First-principles data

crystal & space group & theory & calculated band gap [eV] \\
\hline
ordered W₀.₃₇₅Mo₀.₆₂₅ & Cmm2 & LDA & 0.00 \\